Calculated properties

[GGA-PBEsol] Ni-Ru compound NiRu in Pm-3m, #221, at 1.5 GPa: atomic volume = 11.9 A^3/atom